Computed values

| formula | space group | theory | bulk modulus K [GPa] | measured |
|---|---|---|---|---|
| Mg3H4O | R-3m, No. 166 | r²SCAN+rVV10 | 35 | - |
| Pd2P3S | P21, No. 4 | r²SCAN+rVV10 | 139 | - |
| In6SnS8 | Fm-3m | r²SCAN+rVV10 | 68 | - |
| AgCuAl2Te4 | I-4, No. 82 | r²SCAN+rVV10 | 54 | - |
| Zr4O5N2 | C2/c, No. 15 | r2SCAN | 129 | - |
| high-pressure delta-V2O5 | - | r²SCAN+U | 135 | V2O5 (Pmmn): bulk modulus 50 GPa |
| Nd2CuSbSe5 | Pnma, No. 62 | r²SCAN+rVV10 | 62 | - |
| Hf3TaNi2 | Fd-3m, No. 227 | r2SCAN | 157 | - |
| MnGeO4 | P2/c, No. 13 | r2SCAN | 250 | - |
| FeNi9 | P4/m | r2SCAN | 215 | - |
| ordered In0.25Ga0.75As | Pmn21, No. 31 | r2SCAN | 68 | - |
| Be6Si4CO12 | I-43m, No. 217 | r2SCAN | 197 | - |